Computed values

At the DFT (r2SCAN) level, a neutral Ga monovacancy (VGa) (site 3 of 4) in In2Ga4PAs5 (Cm, monoclinic) (36 atoms per supercell) shows a mean radial shift ⟨Δr⟩ of the defect's first neighbours (negative if inward) of -0.147 Å and a maximum displacement of a host atom from its unrelaxed position of 0.165 Å.

According to hybrid DFT (HSE06), a neutral As monovacancy (VAs) in CaSnAs2O8 (C2/m, monoclinic) (48 atoms per supercell) has a mean radial shift ⟨Δr⟩ of the defect's first neighbours (negative if inward) of -0.419 Å and a maximum displacement of a host atom from its unrelaxed position of 1.717 Å.

At the DFT (PBEsol) level, a neutral Ti vacancy (next to 1 Al, 12 Fe and 3 Ti) in Ti3Fe8Al (R3m) (36-atom cell) (remark: doubtful) shows a mean radial shift ⟨Δr⟩ of the defect's first neighbours (negative if inward) of -0.028 Å and a maximum displacement of a host atom from its unrelaxed position of 0.183 Å.

At the DFT (r2SCAN) level, a neutral Al-on-Sc antisite defect (AlSc) (next to 8 Al) in Sc4AgAl3 (Pmmm, orthorhombic) (32 atoms per supercell) shows a mean radial shift ⟨Δr⟩ of the defect's first neighbours (negative if inward) of -0.108 Å and a maximum displacement of a host atom from its unrelaxed position of 0.130 Å.

According to DFT (r2SCAN), a neutral Te monovacancy (VTe) (site 2 of 3) in Mg2Cd3HgTe6 (P-4m2, tetragonal) (24 atoms per supercell) has a mean radial shift ⟨Δr⟩ of the defect's first neighbours (negative if inward) of -0.210 Å and a maximum displacement of a host atom from its unrelaxed position of 1.293 Å.

At the DFT (r2SCAN) level, a neutral Sn monovacancy (VSn) (site 1 of 2) in SnGe5 (Cm, monoclinic) (36 atoms per supercell) shows a mean radial shift ⟨Δr⟩ of the defect's first neighbours (negative if inward) of -0.367 Å and a maximum displacement of a host atom from its unrelaxed position of 0.568 Å.

At the DFT (r2SCAN) level, a neutral Pd vacancy in LiLuPdGe (F-43m) (32-atom cell) shows a mean radial shift ⟨Δr⟩ of the defect's first neighbours (negative if inward) of -0.113 Å and a maximum displacement of a host atom from its unrelaxed position of 0.204 Å.

At the DFT (r2SCAN) level, a neutral Zr-on-Ti antisite defect (ZrTi) in ScZrTiAl (P4/nmm, tetragonal) (32 atoms per supercell) shows a mean radial shift ⟨Δr⟩ of the defect's first neighbours (negative if inward) of 0.045 Å and a maximum displacement of a host atom from its unrelaxed position of 0.061 Å.

According to DFT (PBEsol), a neutral vanadium-on-Nb antisite defect (site 1 of 2) in TiNb2V3N6 (P1, triclinic) (36 atoms per supercell) has a mean radial shift ⟨Δr⟩ of the defect's first neighbours (negative if inward) of -0.055 Å and a maximum displacement of a host atom from its unrelaxed position of 0.132 Å.

At the DFT (r2SCAN) level, a neutral Ca monovacancy (VCa) in CaIn6Sn (P4/mmm, tetragonal) (32 atoms per supercell) shows a mean radial shift ⟨Δr⟩ of the defect's first neighbours (negative if inward) of -0.144 Å and a maximum displacement of a host atom from its unrelaxed position of 0.236 Å.

According to DFT (r2SCAN), a neutral O monovacancy (VO) (next to 2 Bi) in Ba4ScBi3O12 (Im-3m, cubic) (40 atoms per supercell) has a mean radial shift ⟨Δr⟩ of the defect's first neighbours (negative if inward) of -0.068 Å and a maximum displacement of a host atom from its unrelaxed position of 0.133 Å.

At the DFT (r2SCAN) level, a neutral Ti vacancy (site 1 of 2) in Ti3C2O (C2/m) (36-atom cell) shows a mean radial shift ⟨Δr⟩ of the defect's first neighbours (negative if inward) of 0.088 Å and a maximum displacement of a host atom from its unrelaxed position of 0.136 Å.